Task: estimate the r2SCAN result for In6Pd6Ca (Immm).
Answer: density ρ 9.13 g/cm^3, formation energy with respect to competing phases 39 meV atom⁻¹, cohesive energy per atom 3.75 eV/atom and density of states at the Fermi level 0.59 per eV per atom

Q: What does r2SCAN+rVV10 give for GaCuCa2 (Pmc2_1)?
A: The density ρ is 3.55 g/cm^3, the formation energy with respect to competing phases is 35 meV atom⁻¹, the cohesive energy per atom is 3.19 eV/atom and the density of states at the Fermi level is 0.56 per eV per atom.

Q: What does r2SCAN give for Co2FeSc (R-3m)?
A: The density ρ is 6.69 g/cm^3, the formation energy with respect to competing phases is 41 meV atom⁻¹, the cohesive energy per atom is 4.75 eV/atom and the density of states at the Fermi level is 0.65 per eV per atom.

Q: What does r2SCAN give for Ta3C2 (P-3m1)?
A: The density ρ is 14.75 g/cm^3, the formation energy with respect to competing phases is 24 meV atom⁻¹, the cohesive energy per atom is 8.51 eV/atom and the density of states at the Fermi level is 0.27 per eV per atom.

Q: What does r2SCAN give for PdBe35O36 (Cm)?
A: The density ρ is 3.26 g/cm^3, the formation energy with respect to competing phases is 68 meV atom⁻¹ and the cohesive energy per atom is 6.17 eV/atom.

Q: What does r2SCAN+U give for Ga2Sr3O6 (R-3c)?
A: The density ρ is 4.66 g/cm^3 and the formation energy with respect to competing phases is 22 meV atom⁻¹.

Task: estimate the r2SCAN+rVV10 result for MoBiO4 (Cmcm).
Answer: density ρ 7.64 g/cm^3, formation energy with respect to competing phases 14 meV atom⁻¹, cohesive energy per atom 5.20 eV/atom and density of states at the Fermi level 0.19 per eV per atom

Q: What does r2SCAN+U give for Zr7Fe8Ca12Si5O48 (P-1)?
A: The density ρ is 4.16 g/cm^3.

Q: What does r2SCAN+rVV10 give for PtLaSr (Pnma)?
A: The density ρ is 7.85 g/cm^3, the formation energy with respect to competing phases is 55 meV atom⁻¹, the cohesive energy per atom is 4.87 eV/atom and the density of states at the Fermi level is 0.81 per eV per atom.

Q: What does r2SCAN give for Hf16FeZn15O48 (P1)?
A: The density ρ is 8.24 g/cm^3, the formation energy with respect to competing phases is 72 meV atom⁻¹ and the cohesive energy per atom is 6.17 eV/atom.

Task: estimate the PBEsol result for AuLi8 (I4/mmm).
Answer: density ρ 2.66 g/cm^3, formation energy with respect to competing phases 9 meV atom⁻¹ and density of states at the Fermi level 0.42 per eV per atom

Task: estimate the r2SCAN result for AlGaMg (Pnma).
Answer: density ρ 3.66 g/cm^3, formation energy with respect to competing phases -4 meV atom⁻¹, cohesive energy per atom 2.83 eV/atom and density of states at the Fermi level 0.28 per eV per atom

Q: What does r2SCAN give for Zr4AlN2 (P63/mmc)?
A: The density ρ is 6.08 g/cm^3, the formation energy with respect to competing phases is 80 meV atom⁻¹, the cohesive energy per atom is 6.39 eV/atom and the density of states at the Fermi level is 0.56 per eV per atom.

Q: What does r2SCAN+U give for Nb4GaCu8Y3Sr8O32 (Imm2)?
A: The density ρ is 5.86 g/cm^3 and the formation energy with respect to competing phases is 34 meV atom⁻¹.

Q: What does r2SCAN give for Nb4In3CoBi8O28 (P2)?
A: The density ρ is 7.76 g/cm^3, the formation energy with respect to competing phases is 19 meV atom⁻¹ and the cohesive energy per atom is 5.00 eV/atom.

Task: estimate the r2SCAN+rVV10 result for MgZrO3 (R-3).
Answer: density ρ 4.73 g/cm^3, formation energy with respect to competing phases 81 meV atom⁻¹ and cohesive energy per atom 6.67 eV/atom

Q: What does r2SCAN+rVV10 give for Sn4Ni3 (C2/m)?
A: The density ρ is 8.82 g/cm^3, the formation energy with respect to competing phases is -5 meV atom⁻¹, the cohesive energy per atom is 4.30 eV/atom and the density of states at the Fermi level is 0.39 per eV per atom.
In experiments on it, the density is 8.65 g/cm³ (298 K).

Q: What does r2SCAN give for hexagonal magnesium diboride?
A: The density ρ is 2.66 g/cm^3, the formation energy with respect to competing phases is -29 meV atom⁻¹, the cohesive energy per atom is 4.88 eV/atom and the density of states at the Fermi level is 0.22 per eV per atom.
Experiment gives MgB2 (P6/mmm) a density of 2.55 g/cm³ (AlB2 type, theoretical density) and a cohesive energy of 323.3 kcal/mol (derived from the formation enthalpy).

Q: What does r2SCAN+rVV10 give for CdGeTeO6 (P312)?
A: The density ρ is 6.38 g/cm^3, the formation energy with respect to competing phases is -39 meV atom⁻¹ and the cohesive energy per atom is 4.28 eV/atom.

Task: estimate the r2SCAN+rVV10 result for chromium arsenate (Pnma).
Answer: density ρ 4.79 g/cm^3, formation energy with respect to competing phases 45 meV atom⁻¹ and cohesive energy per atom 4.83 eV/atom

Task: estimate the PBEsol result for HoPtIn (P-62m).
Answer: density ρ 12.63 g/cm^3, formation energy with respect to competing phases -69 meV atom⁻¹ and density of states at the Fermi level 0.79 per eV per atom

Q: What does r2SCAN give for Nb2Y5O12 (P-1)?
A: The density ρ is 5.36 g/cm^3, the formation energy with respect to competing phases is 12 meV atom⁻¹ and the cohesive energy per atom is 7.15 eV/atom.

Q: What does r2SCAN+D4 give for aluminum arsenite (R-3)?
A: The density ρ is 4.02 g/cm^3 and the formation energy with respect to competing phases is 2 meV atom⁻¹.

Q: What does r2SCAN give for Ti2ThLa4O12 (C2/m) (spin-paired calculation)?
A: The density ρ is 6.31 g/cm^3 and the cohesive energy per atom is 7.14 eV/atom.

Q: What does vdW-DF3-opt2 give for lead sulfide (Cmcm)?
A: The density ρ is 7.68 g/cm^3 and the formation energy with respect to competing phases is 36 meV atom⁻¹.
When PbS (rock salt, Fm-3m) is measured, the density is 7.6 g/cm³ (300 K).

Task: estimate the r2SCAN result for NiAgF3 (Cmcm).
Answer: density ρ 6.18 g/cm^3, formation energy with respect to competing phases 7 meV atom⁻¹ and cohesive energy per atom 3.86 eV/atom

Q: What does r2SCAN give for VNbSi4 (P2)?
A: The density ρ is 5.21 g/cm^3, the formation energy with respect to competing phases is 30 meV atom⁻¹, the cohesive energy per atom is 5.43 eV/atom and the density of states at the Fermi level is 0.44 per eV per atom.

Q: What does r2SCAN give for Zn2YbAs2 (P-3m1)?
A: The density ρ is 7.42 g/cm^3, the formation energy with respect to competing phases is -69 meV atom⁻¹ and the cohesive energy per atom is 2.94 eV/atom.

Q: What does r2SCAN0 give for Sn8RhGe7F48 (Fmmm)?
A: The density ρ is 3.56 g/cm^3 and the formation energy with respect to competing phases is 79 meV atom⁻¹.

Q: What does r2SCAN give for Han purple (I4_1/acd)?
A: The density ρ is 4.18 g/cm^3, the formation energy with respect to competing phases is -1 meV atom⁻¹ and the cohesive energy per atom is 5.93 eV/atom.

Q: What does r2SCAN give for Zn4Au9 (I4/m)?
A: The density ρ is 15.82 g/cm^3, the formation energy with respect to competing phases is 11 meV atom⁻¹, the cohesive energy per atom is 2.98 eV/atom and the density of states at the Fermi level is 0.27 per eV per atom.

Task: estimate the r2SCAN result for SrAuO2 (C2/m).
Answer: density ρ 8.31 g/cm^3, formation energy with respect to competing phases 49 meV atom⁻¹ and cohesive energy per atom 4.41 eV/atom